Simulation summary

reactant complex of the gas-phase ligand exchange Cu(P(CH3)3)(acac) + Zn(C2H5)2 → Cu(P(CH3)3)(C2H5) + Zn(C2H5)(acac), singlet; acac: acetylacetonate | ωB97X-D3(BJ) | Zn–O distance (bond formed in the reaction) 2.21 angstrom | Mayer bond order of the Zn–O bond formed in the reaction 0.12